Computed values

According to HSE06, corrected for spin-orbit coupling, TlAgSe2 (P-31m) has a formation energy from the elements of 0.1 eV per atom.

At the r2SCAN+D3 level, pyrite-type rhodium diselenide shows a formation energy from the elements of -0.5 eV per atom.

At the HSE06+D3 level, sulvanite copper niobium sulfide (P-43m) shows a formation energy from the elements of -0.6 eV per atom.

At the revPBE level, santarosaite (copper metaborate) shows a formation energy from the elements of -1.7 eV per atom.

According to DFT-r2SCAN, Ru2Ge3 (P-4c2) has a formation energy from the elements of -0.3 eV per atom.

According to rev-vdW-DF2, cubic cesium silver indium chloride has a formation energy from the elements of -1.6 eV per atom.

According to PBE0, Co<sub>3</sub>Al<sub>2</sub>Si<sub>3</sub>O<sub>12</sub> garnet has a formation energy from the elements of -2.6 eV per atom.

According to DFT-r2SCAN, KOH (P21/c) has a formation energy from the elements of -1.4 eV per atom. Measurements on KOH (P21/m) find a formation enthalpy of -424.8 kJ/mol, or -1.468 eV/atom (298 K).

According to BEEF-vdW, HgIn2Te4 (I-42m) has a formation energy from the elements of -0.3 eV per atom.

At the optB86b-vdW level, defect chalcopyrite CdIn2Te4 (I-4) shows a formation energy from the elements of -0.3 eV per atom.

At the rev-vdW-DF2 level, hP12-WB2 (P63/mmc) shows a formation energy from the elements of -0.3 eV per atom.

At the DFT-PBEsol level, orthorhombic dicalcium germanide shows a formation energy from the elements of -0.6 eV per atom.